Formula & Space group & Theory & Result \\
\hline
CaY2Ag2Al7 & R-3m & r2SCAN & permittivity at 633 nm (ε1) -0.23; permittivity at 633 nm (ε2) 28 \\
Ba3Au2Al2 & Immm & r2SCAN & mean Bader basin volume (Ba) 31.8 Å³; mean Bader basin volume (Au) 43.2 Å³; mean Bader basin volume (Al) 22.8 Å³ \\
BaCo(AsO4)2 & R-3 & r2SCAN+U & hole mass (in the ab plane) 9.3 m_e; hole mass (along c) 48 m_e \\
C5H6O7U & P21 & r2SCAN+rVV10 & energy above hull 131 meV/atom; cohesive energy 5.32 eV/atom; density 3.45 g/cm³; formation energy with spin-orbit coupling -1.191 eV/atom \\
Cs2RbYF6 & Fm-3m & r2SCAN & mean electron mass 0.49 m_e \\
KY2NbO6 & C2/m & r2SCAN & electron density of states mass 8.2 m_e; effective density of conduction states at 300 K 5.9e+20 per cm³; distance to the next conduction band 0.00 eV; hole mass 2.5 m_e; hole density of states mass 3.4 m_e; effective density of valence states at 300 K 1.6e+20 per cm³ \\
wurtzite LaN & - & r2SCAN & elastic constant (C11) 131 GPa; elastic constant (C12) 101 GPa; elastic constant (C13) 80.5 GPa; elastic constant (C33) 81.1 GPa; elastic constant (C44) 40.2 GPa \\
ordered Ni2Ge0.5Si0.5 & Pnma & r2SCAN & plasma frequency 2.87 eV; rms Fermi velocity 4.07 ×10⁵ m/s; resistivity times mean free path 26.2 ×10⁻¹⁶ Ω m²; lowest plasma frequency 2.65 eV; highest plasma frequency 3.05 eV; resistivity times mean free path along best axis 23.3 ×10⁻¹⁶ Ω m² \\
RbPoO2(OH) & P-1 & r2SCAN & electron mass (at 20° from [101]) 0.54 m_e; electron mass (at 6° from [11−1]) 1.2 m_e; electron mass (at 14° from [011]) 2.6 m_e \\
BaCo2N2 & I4/mcm & r2SCAN & quadrupole coupling size (Co) 35.9 MHz; highest NQR line (Co) 7.57 MHz; field gradient Vzz (N) 2.73 ×10²¹ V/m²; field gradient's asymmetry (N) 0.97; quadrupole coupling size (N) 1.35 MHz; highest NQR line (N) 1.34 MHz \\
TlZnInCl4 & P21/m & r2SCAN+rVV10 & distance to the next valence band 0.00 eV \\
Cr2Cu2As3O & P4/nmm & HSE06 & computed band gap 0.00 eV \\
CsSrCuBr4 & P21/m & HSE06 & computed band gap 4.06 eV \\
Cu6Zn2Si & C2/m & r2SCAN & width of hyperbolic range 0.00 eV; mean interband ε2 from 800 to 2500 nm 31 \\
C4H2F2N2O3 & P212121 & r2SCAN+rVV10 & gap slope with pressure -36.8 meV/GPa; computed gap slope with log volume 0.50 eV; computed least direct gap slope with log volume 0.05 eV; hydrostatic bulk modulus 13.7 GPa \\
Th3PN3 & R-3 & r2SCAN shifted to the HSE06 gap & refractive index at 589 nm (across c) 3.02; refractive index at 589 nm (along c) 3.17 \\
Ca2FeSi2 & C2/m & r2SCAN & states at the Fermi level per eV per atom of its element (Ca 3d) 0.15; states at the Fermi level per eV per atom of its element (Fe 3d) 0.43; states at the Fermi level per eV per atom of its element (Si 3p) 0.17 \\
CaIr4Zn8 & I4/mmm & r2SCAN & plasma frequency 5.68 eV; rms Fermi velocity 7.89 ×10⁵ m/s; resistivity times mean free path 12.6 ×10⁻¹⁶ Ω m²; lowest plasma frequency 4.63 eV; highest plasma frequency 6.14 eV; resistivity times mean free path along best axis 11.1 ×10⁻¹⁶ Ω m² \\
MnGe2I6 & P-31m & r2SCAN+U+rVV10 & net moment 0.00 μB/atom \\
Ti2Co4Ga3 & P-3m1 & r2SCAN & energy of formation -0.39 eV/atom \\
Ba2NiTeO6 & R-3m & r2SCAN+U shifted to the HSE06 gap & refractive index at 589 nm (across c) 1.98; refractive index at 589 nm (along c) 2.01 \\
CaScIO6 & P-31c & r2SCAN & computed least direct gap 3.62 eV; computed band gap with spin-orbit coupling 3.55 eV \\
LiMg14MnO16 & Pmmm & r2SCAN+U & site moments (Mn) 3.36 μB \\
Nb2MnGa3 & R-3m & r2SCAN & largest spin moment within a sphere 3.18 μB \\